Compound  Symmetry  Case  Method  Remark  Result  observed
Ga2Lu3Mn3Si  P-6, hexagonal  -3% biaxial strain in the (0001) plane, other dimensions held  DFT (PBEsol)  -  ⟨dNN⟩ 2.602 Å; minimum distance from Lu to its nearest neighbors 2.771 Å; distance from lutetium to the furthest atom in its first coordination sphere 3.362 Å  -
Si2W  P4/mmm, tetragonal  -  RPBE  -  lowest zone-center optical phonon frequency (negative if imaginary) 193.1 cm-1  -
GeSe6Sn2  P-31m, trigonal  -  rev-vdW-DF2  without LO-TO splitting  highest phonon wavenumber at q = 0 (without LO–TO splitting) 246 cm-1  -
GeO4Ti  Pmmm, orthorhombic  -2% uniaxial strain along [100]  DFT (PBE)  -  unit-cell parameter a 2.870 Å; unit cell dimension b 6.529 Å; c lattice constant 6.529 Å; mass per unit volume 5.009 g/cm^3; ⟨dNN⟩ 1.914 Å; minimum distance from Ge to its nearest neighbors 1.895 Å  -
fluorite CdF2  -  -  DFT-LDA  -  mass per unit volume 6.653 g/cm^3; ⟨dNN⟩ 2.302 Å; unit-cell parameter a 5.315 Å; mean distance d_avg of the 8 nearest atoms from the Cd site 2.302 Å  density = 6.33 g/cm³ (298 K), a = 5.41 Å (CaF2 type)
HfMgO3  R32, rhombohedral  -  DFT (PBEsol)  -  elastic modulus C33 260.4 GPa; elastic modulus C44 76.70 GPa; Hill-averaged Poisson ratio 0.298; isotropic aggregate VP 6.066 km/s; transverse sound velocity vt of the polycrystalline aggregate 3.254 km/s; elastic-constant Debye temperature TD 481.4 K  -
Cd4S3Se  P3m1, trigonal  -  DFT (PBEsol)  doubtful  low-frequency dielectric constant 10.3  -
HfO6Sr2Zr  P4/m, tetragonal  on the lattice of Sr2HfTiO6  DFT (PBEsol)  -  ⟨dNN⟩ 2.123 Å; mean distance d_avg of the 6 nearest atoms from the Zr site 2.039 Å  -